Compound & Symmetry & Method & Result \\
\hline
Zr2Co3Si & P63/mmc & r2SCAN & bulk elastic modulus 195 GPa \\
Ag5AuSn2 & Pbam & r2SCAN & avg. Bader charge (Ag) -0.03 e; avg. Bader charge (Au) -0.57 e; avg. Bader charge (Sn) 0.37 e \\